DFT results

Ga4P3As (space group Amm2, No. 38), +0.75% uniaxial strain along [100] by DFT-PBEsol -> calculated bandgap energy 1.23 eV [measured: GaP0.75As0.25 (alloy, F-43m): band gap 2.12 eV (300 K, indirect, single-crystal epitaxial film, optical measurement)]